Calculated properties

Task: estimate the LDA result for HfPt5Pb2 (I4/mmm).
Answer: calculated band gap 0.00 eV

Task: estimate the r2SCAN+rVV10 result for the CaCu2GeS4(100) surface (I-42m) (11.6 Å film).
Answer: calculated band gap 1.55 eV

Q: What does HISS give for the AgAsO3(110) surface (C2/m) (8.2 Å film)?
A: The calculated band gap is 3.80 eV.

Q: What does HSE06 give for the Ca2Ni(010) surface (Pnma) (9.9 Å film)?
A: The calculated band gap is 0.00 eV.

Task: estimate the HSE06 result for the Mg3AuAg2(110) surface (P4/mmm) (9.3 Å film).
Answer: calculated band gap 0.00 eV

Q: What does LAK give for PtPd3P (C2/m)?
A: The calculated band gap is 0.00 eV.

Q: What does GW (G0W0@r2SCAN) give for ScInSe2 (R-3m)?
A: The calculated band gap is 0.59 eV.

Q: What does HISS give for the (10-11) surface of Ti2N (P-31m) (12.9 Å film)?
A: The calculated band gap is 0.00 eV.

Q: What does HSE06 give for Y6In2N (Fm-3m)?
A: The calculated band gap is 0.00 eV.

Task: estimate the HSE06 result for the B11 TiAg(101) surface (P4/nmm) (8.1 Å film).
Answer: calculated band gap 0.00 eV

Q: What does TM give for the RhZn2Ga(0001) surface (P63/mmc) (4.0 Å film)?
A: The calculated band gap is 0.00 eV.

Task: estimate the r²SCAN result for the Ti4InGeN2(11-20) surface (P-6m2) (6.0 Å film).
Answer: calculated band gap 0.00 eV